{"formula": "4H-SiC(11-20) with an overlayer of SiO2", "case": "added C atom (bonded to 1 C at 1.37 Å and 2 Si at 1.78 to 1.79 Å; 6.4 Å into the 4H-SiC from the interface) at interstitial C (charge 0; spin moment 2 μB; 6.4 Å into the 4H-SiC from the interface) in a stack", "xc": "hybrid DFT (HSE06)", "remark": "one small model of the interface", "IAO-derived net atomic charge q(C) in the ground state [e]": -0.64}
{"formula": "SiO2 on diamond(111)", "case": "C atom (bonded to 1 O at 1.42 Å and 3 C at 1.54 to 1.55 Å; 0.7 Å into the diamond from the interface) in a stack", "xc": "hybrid DFT (HSE06)", "remark": "one small model of the interface", "IAO-derived net atomic charge q(C) in the ground state [e]": 0.21}